DFT results

[RPBE//r2SCAN+rVV10] bare Ru(0001) slab, reaction C3H8ClSi* + H2 → SiMe3Cl + H* at a full inhibitor layer of chlorotrimethylsilane (bound by SiMe3Cl → SiC3H8Cl* + ½ H2; 1.9 per nm²), 1.57 nm² surface unit cell (remark: r2SCAN+rVV10 missed its lab check on layers' densities and losses; some of the layer's molecules broke further as it was packed; the reference surface relaxed to a lower form; the surface rearranged as it relaxed): reaction energy from the separated reactants to the separated products = -1.67 eV, ΔE_r for non-interacting reactants going to non-interacting products, with the surface annealed = -1.99 eV
[rev-vdW-DF2//r2SCAN+rVV10] clean (100) surface of Si0.5Ge0.5 with p(2×2) ordering of buckled dimers, reaction PH2(tBu) → PH2* + tBu* (PH2(tBu) = (tert-butyl)phosphine), 1.22 nm² surface unit cell (remark: not checked against measurements; one random arrangement of the alloy): energy change of reaction from isolated reactants to adsorbed products = -1.48 eV
[r2SCAN+rVV10] amorphous Al2O3 surface bearing 7.2 OH groups per nm², reaction C3H9OSi* + H2O → C3H10OSi + OH* at a full inhibitor layer of (dimethylamino)trimethylsilane (bound by SiMe3(NMe2) + H* → SiC3H9* + C2H7N; 2.7 per nm²), 1.11 nm² surface unit cell (remark: this method missed its lab check on layers' densities and losses; one patch of a glass that a learned potential made; other bonds change too; the slab has a lower form): energy change of reaction from isolated reactants to adsorbed products = -0.20 eV, reaction energy from the separated reactants to the separated products = 0.65 eV, energy required to desorb the gaseous product = 0.85 eV
[optB88-vdW//r2SCAN+rVV10] bare TiSi2(001) in the C54 phase, reaction MoCl5 → MoCl4* + Cl* at a full inhibitor layer of acetic acid (bound by AcOH → C2H3O2* + H*; 3.2 per nm²), 1.57 nm² surface unit cell (remark: not checked against measurements; other bonds change too; the slab has a lower form): energy change of reaction from isolated reactants to adsorbed products = -3.00 eV